First-principles data

compound  system  theory  remark  result
reaction Mo((CH3)3CN)2Cl2* → Mo(CH3C(CH2)(CH3)N)((CH3)3CN)Cl2* + H* on Mo(110) precovered with 2.3 (CH3)3CN per nm²  simulation cell of 1.75 nm² in the surface plane  RPBE//rev-vdW-DF2  it may split as it lands; the reactant is unbound in this method, so this means little  activation energy (Ea) relative to the adsorbed reactant state 0.87 eV
CH3CH(CH3)N* → CH3C(CH3)N* + H*, Al/Cu-terminated θ-CuAl2(101)  -  RPBE//rev-vdW-DF2  -  activation energy (Ea) relative to the adsorbed reactant state 1.45 eV
H2O(ads) → OH(ads) + H(ads) on MeCp-covered Rh(111) (1.9 MeCp/nm²)  simulation cell of 1.57 nm² in the surface plane  RPBE//rev-vdW-DF2  -  activation energy (Ea) relative to the adsorbed reactant state 1.03 eV; transition-state energy relative to the separately adsorbed products 0.68 eV; transition-state energy referenced to the vapor-phase reactant 0.92 eV
the reaction Ir(EtCp)(chd)* → Ir(cyclo[C(CHCH3)CHCHCHCH])(chd)* + H* on Ir(211) precovered with 7.7 O per nm²  1.82 nm² cell, chd: 1,3-cyclohexadiene  r2SCAN+rVV10//rev-vdW-DF2  the same calculation in rev-vdW-DF2 missed its lab check on clean surfaces' barriers; an adsorbate's ring lies on the surface, and has nearly left its metal; DFT didn't follow the whole path  activation energy (Ea) relative to the adsorbed reactant state 1.05 eV
the reaction MoI4* → MoI3* + I* on Si-terminated Mo3Si(110) precovered with 7.4 CH3 per nm²  1.35 nm² cell  rev-vdW-DF2  this method missed its lab check on clean surfaces' barriers; the layer has a lower arrangement that the search missed; the layer rearranges into a higher form than its reference, and a lower one may exist; only an estimate, as no saddle converged  activation energy (Ea) relative to the adsorbed reactant state 0.60 eV
the reaction CH2CO* → CH2C* + O* on Ni/Si-terminated NiSi(010) (axes b < a < c)  -  RPBE//rev-vdW-DF2  -  activation energy (Ea) relative to the adsorbed reactant state 1.47 eV; transition-state energy referenced to the vapor-phase reactant -0.17 eV
loss of cyclopentadienyl from Al(N(CH3)2)2(Cp)* to give Al(N(CH3)2)2* and (Cp)* on the Al termination of NiAl(100)  -  optB88-vdW//rev-vdW-DF2  the same calculation in rev-vdW-DF2 missed its lab check; an adsorbate's ring lies on the surface, and has nearly left its metal  activation energy (Ea) relative to the adsorbed reactant state 1.11 eV
the reaction CH2* → CH* + H* on Al/Ru-terminated RuAl(110)  -  RPBE//rev-vdW-DF2  -  activation energy (Ea) relative to the adsorbed reactant state 0.24 eV
BH3* → BH2* + H* on Ru(0001) already carrying 6.9 × 10¹⁴ Cl adatoms/cm²  simulation cell of 1.02 nm² in the surface plane  rev-vdW-DF2  this method missed its lab check on clean surfaces' barriers; the saddle has no imaginary mode on a rigid slab; the saddle is mainly another motion than the bond's breaking  activation energy (Ea) relative to the adsorbed reactant state 0.14 eV; transition-state energy relative to the separately adsorbed products 0.46 eV; transition-state energy relative to that on the clean surface, both referenced to the gas phase 1.25 eV
CH3N(a) → CH3(a) + N(a) on the Al-terminated (10-11) face of Ni2Al3  -  rev-vdW-DF2  this method missed its lab check  activation energy (Ea) relative to the adsorbed reactant state 1.49 eV
reaction Hf(CH3O)(MeCp)(CH3)* → Hf(MeCp)(CH3)* + CH3O* on Hf/N-terminated HfN(100)  -  optB88-vdW//rev-vdW-DF2  the same calculation in rev-vdW-DF2 missed its lab check  activation energy (Ea) relative to the adsorbed reactant state 1.15 eV
dissociation of SiH2I2* into SiHI2* and H* on the Si-terminated C54 TiSi2(111) surface precovered with 10.3 Cl atoms/nm²  simulation cell of 1.36 nm² in the surface plane  rev-vdW-DF2  this method missed its lab check on clean surfaces' barriers; the surface itself rearranges; the layer rearranges into a lower form than its reference; the layer has a lower arrangement that the search missed; counts from the reactant's rearranged layer; may include a further rebuilding of the surface; the barrier may be too low, as DFT didn't follow the whole path  activation energy (Ea) relative to the adsorbed reactant state 1.55 eV
bond-breaking step CH3NH* → CH3* + NH* on η2-CuAl(001) (b < c < a) terminated in Al/Cu  -  rev-vdW-DF2  this method missed its lab check  activation energy (Ea) relative to the adsorbed reactant state 2.23 eV
elementary step *SiBrI3 → *SiI3 + *Br on tetragonal-phase MoSi2(110) with mixed Mo/Si termination  -  optB88-vdW//rev-vdW-DF2  the same calculation in rev-vdW-DF2 missed its lab check; the barrier may be too low, as DFT didn't follow the whole path  activation energy (Ea) relative to the adsorbed reactant state 0.36 eV; transition-state energy referenced to the vapor-phase reactant -2.83 eV